DFT results

Mg$_2$CdTe$_3$ in Cc, No. 9, Al$_{\mathrm{Mg}}$ defect, 4a (0, 0.08, 0) / DD-RSH-CAM / (-/+) level relative to the valence band maximum: 2.91 eV / (-/+) level's depth below the conduction band minimum: 0.39 eV
monoclinic hafnium oxide in P2$_1$/c, No. 14, Sc$_{\mathrm{Hf}}$–Sr$_{\mathrm{Hf}}$ complex / HSE06 hybrid DFT (remark: the host may rearrange around Sc_Hf–Sr_Hf(-1)) / (3-/-) level relative to the valence band maximum: 1.69 eV / (3-/-) level's depth below the conduction band minimum: 4.00 eV
GaAlSb2 in I-42d, Sb on Ga's site / r2SCAN+rVV10 with HSE06 band edges / (+/2+) level relative to the valence band maximum: 0.32 eV / (+/2+) level's depth below the conduction band minimum: 1.10 eV / (0/+) level relative to the valence band maximum: 0.72 eV / donor ionization energy (0/+): 0.69 eV / acceptor ionization energy (-/0): 1.32 eV / (-/0) level's depth below the conduction band minimum: 0.10 eV
Si$_2$ON$_2$ (disilicon dinitride oxide) in Cmc2$_1$, No. 36, As$_{\mathrm{N}}$ defect / r2SCAN with HSE06 band edges (remark: further charges may be stable) / (0/+) level relative to the valence band maximum: 1.01 eV / donor ionization energy (0/+): 5.60 eV / (2-/0) level relative to the valence band maximum: 5.58 eV / (2-/0) level's depth below the conduction band minimum: 1.02 eV